crystal	space group	functional	remark	average of the 4 shortest interatomic distances from the Co site [angstrom]
CaCo2O4	C2/c	DFT (PBE)	not the ground state	1.854